An In atom (bonded to 7 O; 2.68 Å from the defect) at interstitial H (charge -1; as a hydroxyl; nearest metals In at 2.4 Å, In at 2.6 Å, In at 2.7 Å, In at 2.8 Å and Ga at 3.1 Å) in non-crystalline In-Ga oxide of metal composition In:Ga = 2:1 was studied in DFT-r2SCAN (remark: not checked against measurements; a learned potential made the glass; metals trap two of the electrons, and in HSE06 such forms are almost never as stable as charge +1; without the cell's charged background, about 0.2 eV higher per unit of positive charge; with the core hole its sign may differ), where its initial-state ΔBE(In 1s) vs. the In mean in the defect-free film equals -0.02 eV and its initial-state In 1s core-level binding energy shift relative to the same atom in the defect-free structure equals 0.30 eV. Within HSE06 ΔSCF on r²SCAN+rVV10 geometries, an S atom (in CH3O3S; bonded to 3 O and C) of reacted MeSO3H (split into CH3O3S (on Si) and H (on O)) on dried amorphous SiO2 surface with strained, exposed Si and a free OH density of 1.4 nm⁻² (adsorbed at a surface density of 0.69 × 10¹⁴ per cm²) (remark: not checked against measurements; one small patch, and a learned potential made the glass; the surface is metastable, as it has a lower form; other products may be lower) is found to have a ΔBE(S 2p3/2) vs. S bonded to 3 O and C in CH3SO3H(g) of 0.05 eV. Mo(NH2)F6 on Mo/N-terminated β-Mo2N(001) was studied in rev-vdW-DF2, where its net Bader charge of the adsorbate equals -1.60 e, its work function shift on adsorption at 1 adsorbate per 1.08 nm² equals 1.59 eV and its highest adsorbate normal-mode frequency (harmonic approximation) equals 3406 cm⁻¹. Within CCSD(T)//ωB97X-D3(BJ), the production of NH2⁻ plus Ge(NH2)3 by dissociative attachment of a free electron to vapor-phase Ge(NH2)4 (remark: not checked against measurements) is found to have a thermochemical threshold Eth(0 K) of 3.14 eV. the gas-phase ion-pair formation e⁻ + PMe2(NHtBu) → PMe(NHtBu)⁺ + CH3⁻ + e⁻ was studied in B2GP-PLYP-D3(BJ)//ωB97X-D3(BJ) (remark: not checked against measurements), where its thermochemical threshold Eth(0 K) equals 9.01 eV. S substituting for Co at the Σ9 (221)[1-10] symmetric tilt grain boundary in fluorite CoSi2 (1 solute atom per 1.27 nm²) was studied in DFT-PBEsol (remark: not checked against measurements), where its Rice-Wang ΔW_sep per solute, most favorable free-surface site on either side of the fracture (< 0 embrittling) equals -2.23 eV. Si3Ge in the P-4m2 structure with 12.5% Ga occupancy of the Ge sublattice (1.5×10²¹ cm⁻³) (ordered alloy, neutral dopants in a periodic supercell, undoped r2SCAN lattice parameters, without SOC) was studied in LAK on r²SCAN geometries (remark: not checked against measurements), where its valence band maximum relative to the Fermi level in the undoped crystal with the same hole density and a uniform neutralising background equals 0.420 eV. wurtzite GaN with substitutional Be on 18.8% of cations, charge-compensated by N vacancies on 6.25% of the N sublattice (cell and ions relaxed to zero stress, one Ga39Be9N45 SQS cell, single ferroelectric domain) was studied in DFT-PBEsol (remark: not checked against measurements), where its stiffness matrix element C11 equals 298 GPa, its stiffness matrix element C12 equals 114 GPa, its stiffness matrix element C13 equals 88 GPa, its stiffness matrix element C33 equals 332 GPa and its stiffness matrix element C44 equals 78 GPa. an intermediate of the gas-phase oxidative addition Mo(CH2CHCH2)Cp(CO) + H2 → MoH2(CH2CHCH2)Cp(CO) (total spin 0, having both the existing and the new bonds) was studied in PBE0-D3(BJ)//ωB97X-D3(BJ) (remark: not checked against measurements), where its H(298 K) − ΣH(free reactants, 298 K) equals -89.8 kJ/mol. atomic S adsorbed on bare Cu(111) (coverage 1.14 per nm²) was studied in r²SCAN+rVV10, where its shortest S(adsorbate)-Cu(surface) bond length equals 2.20 Å. Within r²SCAN + one-dimensional multiphonon theory with HSE06 coupling, Se_O in monoclinic HfO2 (space group P21/c, monoclinic) (3-fold Hf-coordinated O site, mean distance 2.08 Å, total magnetic moment 0 μB for q = +2 and 1 μB for q = +1) (remark: it has rearranged away from the named sites; one charge is never the lowest (negative U); from an extrapolated curve; other routes probably dominate; depends on where the coupling is taken; such values missed their lab check badly, and real capture can be far faster) is found to have an electron trapping cross-section at 300 K, direct multiphonon mechanism, trap charge +2 before capture of 1.4e-15 cm². the electron-induced fragmentation of gas-phase ZrF into F⁺, a neutral zirconium atom and 2 outgoing electrons was studied in r²SCAN-D4//ωB97X-D3(BJ) (remark: not checked against measurements; a ground state's spin is unsure; an atom's spin-orbit lowering may be too small), where its thermochemical threshold Eth(0 K) equals 24.02 eV. HBr on Ge(100)-(2×1) where every dimer carries one OH on one atom and one H on the other, the OH always on the same side of the row (coverage 0.78 per nm², reacted: split into Br (unbound) and H (on O), 1 Br-H bond opened) was studied in rev-vdW-DF2//r²SCAN+rVV10 (remark: not checked against measurements; other products may be lower), where its reactive adsorption energy E_ads vs. gas-phase adsorbate (more negative = stronger binding) equals -0.93 eV. Within ωB97M-V//PBE0-D3(BJ), the gas-phase reaction Hf(NH2)(OMe)3 → Hf(OMe)3 + NH2 (remark: not checked against measurements) is found to have a bond dissociation energy at 298 K (as an enthalpy) of 431.0 kJ/mol, a reaction free energy at 298 K and 1 bar of 380 kJ/mol, a reaction free energy at 500 K and 1 bar of 344 kJ/mol and a reaction free energy at 700 K and 1 bar of 308 kJ/mol. Within r²SCAN+rVV10, (001)-oriented polar orthorhombic Hf0.5Zr0.5O2 (space group Pca2_1) between short-circuited (110)-oriented molybdenum electrodes (8 cation planes thick, ordered alloy, bcc Mo strained to fit the film, abrupt single-domain model, polarization counted from cubic fluorite, with 1/6 O added for each outermost cation at its top interface, polarized away from the top interface, planes counted from the interface that the polarization points away from) (remark: not checked against measurements) is found to have a layer-projected DOS at the Fermi energy, cation layer 1 of 0.091 per eV per cation, a layer-projected DOS at the Fermi energy, cation layer 2 of 0.0055 per eV per cation, a layer-projected DOS at the Fermi energy, cation layer 3 of 0.00030 per eV per cation, a layer-projected DOS at the Fermi energy, cation layer 4 of 2.6e-05 per eV per cation, a layer-projected DOS at the Fermi energy, cation layer 5 of 4.7e-05 per eV per cation and a layer-projected DOS at the Fermi energy, cation layer 6 of 0.00069 per eV per cation. Within transition-state theory on rev-vdW-DF2//r²SCAN+rVV10, the reaction [I]* + HfCl4 → Cl* + [I]HfCl3 at a full inhibitor layer of iodoethane (bound by EtI → C2H4* + I* + ½ H2; 2.7 per nm²) on bare W(110) slab (in-plane cell area 1.48 nm², pressure of the gas 10 Pa) (remark: not checked against measurements; no saddle was found; the products lie above the transition state; with estimated vibrations) is found to have a log10 of the reaction probability at 250 °C of -7.6. MoCl5 adsorbed on a full inhibitor layer of 3-hexyne (bound by hexyne → C6H9* + ½ H2; 2.8 per nm²) on TiN(100) (clean surface) (in-plane cell area 1.78 nm², pressure of the gas 10 Pa) was studied in transition-state theory on rev-vdW-DF2//r²SCAN+rVV10 (remark: not checked against measurements; with estimated vibrations), where its log10(equilibrium coverage) of the molecularly adsorbed species at 400 °C, as a fraction of sites and with reactions neglected equals -1.1. Within PBE0-D3(BJ)//ωB97X-D3(BJ), the gas-phase dissociative electron attachment e⁻ + MgEt(OH) → MgEt + OH⁻ (remark: not checked against measurements) is found to have a thermochemical threshold Eth(0 K) of 2.86 eV. Within ωB97X-D3(BJ), the gas-phase protolysis InCl3 + HI → InCl2I + HCl is found to have a d(In-Cl) for the reacting bond of reactant 1 of 2.28 Å, a Mayer bond order (MBO) of the reactive In–Cl bond in the first reactant of 1.06, a Hirshfeld charge of In in the first reactant of 0.67 e, a bond distance d(H–I) (reactant 2, reacting bond) of 1.61 Å and a Mayer bond order of the second reactant's reacting hydrogen–iodine bond of 0.99. Within transition-state theory on rev-vdW-DF2//r²SCAN+rVV10, the etch step *RuCl + *Cl → RuCl2(g) (the Ru is an adatom, and takes Cl from the terrace) on Ru(0001) with a terrace Cl coverage of 4.0 nm⁻² (1.01 nm^2 surface supercell) (remark: not checked against measurements; a higher saddle may lie on the way; the products lie above the transition state) is found to have a log10 of the rate coefficient for barrier crossing in s⁻¹ at 25 °C of 4.3, a log10 of the rate coefficient for barrier crossing in s⁻¹ at 250 °C of 7.8 and a log10 of the rate coefficient for barrier crossing in s⁻¹ at 600 °C of 9.6. Within transition-state theory on rev-vdW-DF2//r²SCAN+rVV10, the reaction O-H* + Ru(EtCp)2 → O-Ru(EtCp)* + EtCpH (Ru(EtCp)2 = bis(ethylcyclopentadienyl)ruthenium) at a full inhibitor layer of butanethiol (bound by BuSH + OH* → C4H9S* + H2O; 2.7 per nm²) on amorphous TiO2 with 4.1 OH/nm² (in-plane cell area 1.46 nm², pressure of the gas 10 Pa) (remark: not checked against measurements; an unconfirmed saddle; one patch of a glass that a learned potential made; with estimated vibrations) is found to have a log10 of the surface reaction rate constant relative to the adsorbed state, k in s⁻¹, T = 250 °C of -10.0. Within HISS, Si dangling bond back-bonded to one Ge, one O and one Si near the interface of HfO2/SiO2 on Si0.75Ge0.25(001) pseudomorphically strained to Si (0.6 Å into the Si0.75Ge0.25 from interface 1, the upper (001) face of Si0.75Ge0.25 against SiO2, total charge -1, reaction: Si-H + H in a bond of the channel → bare Si + H2) (remark: one path at one site in one model; the bonds that change differ from those named; an end point may not be fully relaxed; the same calculation in HSE06 missed its lab check) is found to have an energy of the initial state relative to the neutral dangling bond alone, H2 in the gas and an electron at the conduction edge of Si0.75Ge0.25 of 1.01 eV and an energy of the final state relative to the neutral dangling bond alone, H2 in the gas and an electron at the conduction edge of Si0.75Ge0.25 of -0.01 eV. Within r²SCAN+rVV10//rev-vdW-DF2, the reaction 3 MoI4(g) + 1/2 Si2Cl6(g) + 3/2 H2(g) → Mo3Si(s) + 6 I2(g) + 3 HCl(g) (remark: this method missed its lab check, putting depositions too far uphill) is found to have an electronic energy change of the reaction, ΔE of 5.55 eV, a ΔG_rxn (200 °C, each gas at 1 bar) of 3.36 eV, a ΔG_rxn (300 °C, each gas at 1 bar) of 2.93 eV and a ΔG_rxn (400 °C, each gas at 1 bar) of 2.51 eV. HF adsorbed on the Rh(111) surface was studied in RPBE//rev-vdW-DF2 (remark: the same calculation in rev-vdW-DF2 missed its lab check), where its energy of adsorption (negative = exothermic) equals -0.05 eV.